formula  symmetry  case  functional  remark  result
anti-NiAs-type rhodium monoboride  -  -  r²SCAN + SOC + Boltzmann transport  the same calculation in r2SCAN missed its lab check  ρ$_{a}$(373 K), phonon-limited 11.6 μΩ·cm; electron-phonon resistivity at 373 K along [001] 7.62 μΩ·cm; direction-averaged phonon-limited resistivity at 373 K 9.86 μΩ·cm
gaseous SiHFClI  -  name: chlorofluoroiodosilane  ωB97X-D3(BJ)  -  angle Cl-Si-I 110 deg; angle F-Si-H 109 deg; angle F-Si-I 109 deg; angle H-Si-I 111 deg
gas-phase ion-pair dissociation e⁻ + ZnClBr → ZnBr⁺ + Cl⁻ + e⁻  -  -  CCSD(T)//ωB97X-D3(BJ)  not checked against measurements  0 K thermochemical threshold energy 9.55 eV
a-AlF$_{3}$  -  reaction AlBr2* + F* → Al vacancy + AlFBr2(g) at a top Al atom (originally bonded to 5 F), surface unit cell of 1.39 nm²  RPBE//r²SCAN+rVV10  not checked against measurements; one site of one small amorphous model  E$_{des}$ of the etch product 1.90 eV
Mo  Im-3m  free-standing 0.73 nm thick (111) film, 8 atomic layers, with 5.8 Cl atoms/nm² adsorbed in an ordered layer on the top face  r2SCAN meta-GGA  this method missed its lab check on elements' work functions  work function Φ averaged over both faces 4.27 eV
Ta vacancy in amorphous TaN  -  site average  PBEsol on r²SCAN geometries  not checked against measurements; a learned potential made the glass; sites were chosen for an easy hop of the host's atom  Ta–vacancy exchange barrier for a neighbouring Ta atom 1.62 eV
Si$_{0.5}$Ge$_{0.5}$(100)-(2×1) surface, each dimer atom capped by one Cl  -  etch step (*Ge)(*Si)SiCl2 + HCl(g) → (*Si)SiCl3 + *GeH (HCl breaking the Si-Ge back bond; once the site has reacted with 1 HCl), surface unit cell of 1.22 nm²  r²SCAN+rVV10  includes the strain of a crowded layer; one random arrangement of the alloy  ZPVE correction to the activation barrier from the adsorbed state -0.08 eV; ZPE correction to the transition-state energy (vs. separated reactants) -0.05 eV; zero-point correction to the adsorption energy before reaction 0.03 eV
CH$_{3}$N(CH$_{3}$)CHCH$_{2}$(ads) → CH$_{3}$N(CH$_{3}$)CCH$_{2}$(ads) + H(ads) on NiAl(110) with mixed Al/Ni termination  -  -  r²SCAN+rVV10//rev-vdW-DF2  the same calculation in rev-vdW-DF2 missed its lab check  barrier height from the adsorbed reactant to the transition state 1.01 eV; apparent activation energy relative to the gas-phase reactant -0.16 eV
the aqueous equilibrium [Ti(H2O)6]³⁺ + F⁻ ⇌ [TiF(H2O)5]²⁺ + H2O  -  -  LC-ωPBE-D3(BJ)/SMD//B3LYP-D4 with no outer waters  the same calculation in ωB97M-V/SMD missed its lab check; the method's mean absolute error on like measurements is 8.8 log units  binding constant expressed as log10 K at 25 °C 27.3
3C-SiC:B (F-43m, [B] = 1.8×10²¹ cm⁻³, 3.7% of C sites)  -  non-SOC calculation, ordered array of neutral impurities, host at its undoped r2SCAN lattice constants  TASK on r²SCAN geometries  not checked against measurements; its carriers are neither clearly free nor bound  CBM energy of the doped crystal relative to the pristine CBM, after alignment at the host cores 0.082 eV; spectral weight retained by the conduction band edge 99 %; B character at the bottom of the conduction band 1.4 %; E$_{c}$(minority spin) − E$_{c}$(majority spin) 0.007 eV
amorphous SiO2 with 4.1 OH per nm²  -  band of the umbrella of SiH3 bonded to O (one mode per cell) at the reacting site after the step O-H* + SiH3(NiPr2) → O-SiH3* + HNiPr2, 1.5 nm² cell  DFT (PBEsol)  not checked against measurements; one small patch, and a learned potential made the glass; the product may have lower forms  surface-normal component of the infrared intensity per cell 15 km/mol
V_O + S near the interface of a-SiO$_{2}$ on a-InGaZnO$_{4}$ (model 2)  -  at a depth of 1.3 Å in amorphous InGaZnO$_{4}$ from interface 2  r2SCAN meta-GGA  one site in one model; a lower structure may be missing; not checked against measurements  energy released on binding a free S atom, with the Fermi level at the conduction-band minimum of amorphous InGaZnO$_{4}$ 3.64 eV
slab model of the orthorhombic Pca21 Hf$_{0.5}$Zr$_{0.5}$O$_{2}$ (010) surface (free-standing, 6 cation layers)  -  P ∥ c, alternating Hf/Zr planes, unpassivated  r²SCAN+rVV10  not checked against measurements  average Bader charge per cation in cation layer 1 from each surface, both sides averaged 2.58 e; average Bader charge per cation in cation layer 2 from each surface, both sides averaged 2.66 e; average Bader charge per cation in cation layer 3 from each surface, both sides averaged 2.67 e
GeSi$_{3}$  P-4m2  Ir replacing Si (Ir$_{Si}$), chemically ordered alloy, 1c lattice site, 4-fold coordinated by Si at an average of 2.36 Å, atoms exchanged with the pure elemental phases  HSE06 hybrid DFT  a hybrid suits this metal reservoir poorly; not checked against measurements  E$_{form}$ (E$_{F}$ at midgap) 0.49 eV; lowest-formation-energy charge state at midgap 0.00 e; charge-state +1 formation energy (E$_{F}$ at the VB maximum) 0.04 eV; charge-state 0 formation energy (E$_{F}$ at the VB maximum) 0.49 eV; charge-state -1 formation energy (E$_{F}$ at the VB maximum) 1.20 eV
GaAs (gallium monoarsenide)  -  N interstitial (N$_{i}$), each chemical potential set to the energy per atom of the pure element  r²SCAN with HSE06 band edges + a polaron self-interaction correction  a lower state may be missing; not checked against measurements  E$_{form}$ (E$_{F}$ at midgap) 2.87 eV; lowest-formation-energy charge state at midgap 0.00 e
INT2 for In–N bond cleavage in In(OH)$_{2}$(H$_{2}$O)-NHIn(OH)$_{2}$(H$_{2}$O) (InN cluster model) by aqueous HF$_{2}$⁻  -  3 further explicit waters, etchant at 1 mol/L, a path on which the metal first binds the new group; at this point: with the bond whole and a new group other than water on the metal  B3LYP-D4/C-PCM  -  interatomic distance r(In-N) for the bond to the departing group 2.217 angstrom
a-In–Ga–Zn–O with cation ratio In:Ga:Zn = 4:1:1  -  O atom (bonded to 3 In; 3.99 Å from the defect) at interstitial H (charge +1; as a hydroxyl; nearest metals In at 2.3 Å, In at 2.6 Å, Zn at 2.6 Å, In at 2.6 Å and In at 2.8 Å)  LAK on r²SCAN geometries  such values missed their lab check; a learned potential made the glass  oxygen-17 quadrupolar coupling C_Q 4.81 MHz
Pbcn HfO$_{2}$ (010) slab in vacuum (8 cation layers)  -  indices based on a 4.9 × 5.7 × 5.2 Å unit cell, bare surfaces  r²SCAN+rVV10  not checked against measurements  average Bader charge per cation in cation layer 1 from each surface, both sides averaged 2.59 e; average Bader charge per cation in cation layer 2 from each surface, both sides averaged 2.66 e; average Bader charge per cation in cation layer 3 from each surface, both sides averaged 2.66 e; average Bader charge per cation in cation layer 4 from each surface, both sides averaged 2.66 e
free pair of neutral boron and carbon atoms  -  lowest state found, E(AB) − E(A) − E(B)  scalar-relativistic LDA  not checked against measurements  interaction energy ΔE$_{int}$ at 1.2 Å -3.746 eV
2H-tungsten(IV) sulfide  -  Rh replacing W (Rh$_{W}$), growth conditions chosen to minimise the dopant's formation energy, chemical potentials of -1.17 eV (Rh) and -2.15 eV (W) referenced to the elements  r²SCAN+rVV10 with HSE06 band edges  a lower state may be missing; the defect may not keep this charge in a larger cell; not checked against measurements  charge-state -3 formation energy (E$_{F}$ at the VB maximum) 7.09 eV
the gas-phase dissociation TiCl2(NEt2) → TiCl(NEt2) + Cl  -  -  PBE0-D3(BJ)//ωB97X-D3(BJ)  not checked against measurements  dissociation energy at 0 K 4.76 eV
a-InGaZnO$_{4}$  -  In atom (bonded to 5 O; 2.64 Å from the defect) at an O vacancy holding two H (charge +2; as one H on metal and a hydroxyl; the missing O was bonded to 2 Ga and 1 Zn; nearest metals Ga at 2.0 Å, Zn at 2.1 Å, Ga at 2.5 Å, Ga at 3.1 Å and In at 3.4 Å)  r2SCAN meta-GGA  such values missed their lab check, which had only other elements; a learned potential made the glass  ¹¹⁵In NQCC (C_Q) 204 MHz; asymmetry parameter η of the electric field gradient tensor 0.14
GaN (wurtzite), Zn content 12.5% and Mo content 4.17% of cation sites  -  fully relaxed, single Ga$_{40}$Zn$_{6}$Mo$_{2}$N$_{48}$ SQS  r2SCAN meta-GGA  not checked against measurements  c-axis longitudinal speed of sound under open-circuit conditions 7.58 km/s
4-layer WSe$_{2}$ with AbA CaC AcA CaC stacking  -  stacking sequence read from the bottom up, capital letters denote anions  rev-vdW-DF2  not checked against measurements  valence band edge E$_{v}$ relative to the vacuum above the top surface -5.101 eV; energy of the conduction band bottom with the top-side vacuum level set to zero -4.029 eV
wurtzite-structure Al$_{0.67}$Sc$_{0.33}$N with 16.7% of its cation sites occupied by La  -  (0001) film, biaxial strain ε = -2%, one quasi-random cation arrangement in an Al$_{24}$Sc$_{16}$La$_{8}$N$_{48}$ cell  DFT-LDA  not checked against measurements  basal-plane static dielectric constant at fixed strain 14.50; static dielectric constant parallel to c at constant strain, ε$_{∥}$^S 16.81
cleavage of CH$_{3}$NH* into CH$_{3}$* and NH* on PtSi(011) terminated by Si (axis convention b < a < c)  -  -  harmonic transition-state theory on RPBE//rev-vdW-DF2  the surface itself rearranges  300 °C reverse rate constant per site at unit coverages, log10(k/s⁻¹) -12.0
otherwise clean Si(001)-2×1, with one C atom in the nearest like top site that isn't bonded to the site  -  reaction H* + H* → H2(g) (recombinative desorption) at the two atoms of one dimer (Si-H and Si-H), 2.36 nm² cell  transition-state theory on r²SCAN+rVV10  this method missed its lab check on barriers  common logarithm of the reaction rate constant over the barrier (s⁻¹) at T = 400 °C -4.5; common logarithm of the reaction rate constant over the barrier (s⁻¹) at T = 600 °C -0.3; common logarithm of the reaction rate constant over the barrier (s⁻¹) at T = 800 °C 2.3; common logarithm of the reaction rate constant over the barrier (s⁻¹) at T = 1000 °C 4.0
B–O bond scission by F⁻(aq) in the B(OH)$_{2}$–OSi(OH)$_{3}$ cluster model of borosilicate glass  -  microsolvated by 3 extra waters, 1 mol/L etchant, associative route  ωB97M-V/C-PCM//B3LYP-D4  this method missed its lab check  activation free energy at 25 °C (largest rise from the reactants or any earlier minimum) 65.2 kJ/mol; log10 of the per-bond transition state theory rate in s⁻¹ at 25 °C in 1 M etchant 1.4
one added water molecule (whole or as two hydroxyls) in amorphous Ga-Zn oxide (Ga:Zn = 5:1)  -  at a site beside a void where it rests at charge 0 as two hydroxyls, with O bonded to Ga at 1.93 Å, Ga at 2.11 Å, Ga at 2.11 Å, and O bonded to Ga at 1.93 Å, Ga at 1.97 Å  HSE06 hybrid DFT  a learned potential made the glass; not checked against measurements, and a related check on crystals missed; one site in one model  energy of the dissociated state (two OH groups) relative to the molecular state -0.17 eV
InP(001)-2×2:H  -  reaction GaCH3(g) + H* → GaH(CH3)* (insertion in a surface bond) at a surface P atom, dimers with one H each, 1.39 nm² simulation cell  r²SCAN+rVV10  not checked against measurements  binding energy before reaction (negative if bound) -0.80 eV; ΔE$_{rxn}$ from the separated reactants to the product -1.77 eV
NaSn$_{2}$As$_{2}$  R-3m  relaxed using the r2SCAN functional  PBEsol + Boltzmann transport with a constant relaxation time  the same calculation in r2SCAN missed its lab check on Hall coefficients for a constant mean free path; without dispersion, so weakly bound layers or chains may lie too far apart; the mean Hall coefficient's sign depends on the scattering that is assumed; so anisotropic that a polycrystal's value can lie far from the mean  normal Hall coefficient at 295 K (low field along a, negative for n-type conduction) -6.97 ×10⁻¹⁰ m³/C; ordinary Hall resistivity per unit field ρ$_{H}$/B at 295 K for weak B along c (negative for electron-like conduction) -6.85 ×10⁻¹⁰ m³/C; orientationally averaged weak-field ordinary Hall coefficient at 295 K -6.93 ×10⁻¹⁰ m³/C
Hf$_{0.5}$Zr$_{0.5}$O$_{2}$ (polar orthorhombic Pca2₁) doped with La on 12.5% of the cation sublattice and charge-balanced by vacancies on 3.12% of O sites  -  fully relaxed, single Hf$_{14}$Zr$_{14}$La$_{4}$O$_{62}$ SQS  r²SCAN+rVV10  -  ρ 7.923 g cm⁻³; effective polar vibrational mode frequency 268 cm⁻¹